DFT-r2SCAN run on tetragonal Rh₈In in I4/mmm, #139 finished: net magnetic moment = 0.39 μB per atom
DFT-r2SCAN run on cubic Ta₃Ir in Pm3̄n, #223 finished: states at the Fermi level = 0.30 per eV per atom